| Formula | System | Theory | Remark | Infrared intensity (per cell, field normal to the surface) [km/mol] |
|---|---|---|---|---|
| (101)-oriented alpha-cristobalite SiO2 with 4.9 Q3 Si-OH surface sites per nm² | band of the bend of OH bonded to Hf and Zr (mixed with the Zr-O stretch of OH bonded to Hf and Zr; the 3rd highest in wavenumber of 3 such; one mode per cell) at the reacting site after the step Zr-O-H* + HfCl4 → Zr-O-HfCl3* + HCl (earlier: ZrCl4 binds at O-H and loses Cl as HCl, then H2O replaces the grafted group's Cl with OH, releasing HCl (three times)), 1.6 nm² surface cell | rev-vdW-DF2 | not checked against measurements; the product may have lower forms | 81 |